{"formula": "bixbyite In2O3", "sg": "Ia-3", "case": "C on O's site next to Ti on In's site, charge +1, C1 symmetry", "xc": "RPBE at r²SCAN's lattice", "bond length r(C–O) in the defect centre [Å]": 1.511}
{"formula": "a-HfO2 (6.7 F/nm²)", "case": "C atom (bonded to O and 2 C, and to O of the surface) of intact adsorbed hexafluoroacetylacetone (enol), areal coverage of 0.84 per square nanometer", "xc": "r²SCAN+rVV10", "remark": "one small patch, and a learned potential made the glass; the surface is metastable, as it has a lower form; a bond of the surface opens", "bond distance R(C–O) [Å]": 1.36, "smallest bonded C–C distance [Å]": 1.51, "maximum C–C bond length [Å]": 1.55, "adsorbate–surface C–O bond length [Å]": 1.45, "z coordinate relative to the highest non-hydrogen atom of the slab without adsorbate [Å]": -1.6}